{"formula": "bare (0001) face of beta-Si3N4", "case": "C atom (bonded to 3 H and C; 2.3 Å above the adsorbate-free surface's top heavy atom) of intact adsorbed SiH2(NHtBu)2, surface coverage 0.67 nm⁻²", "xc": "PBEsol ΔSCF on r2SCAN+rVV10 geometries", "remark": "not checked against measurements; the surface is metastable, as it has a lower form; partly dissociated, with a bond stretched by over 18%; at best metastable, as a reacted form is lower", "core-level C 1s binding-energy shift (relative to C bonded to 3 H and C in gaseous SiH2(NHtBu)2) [eV]": -0.52}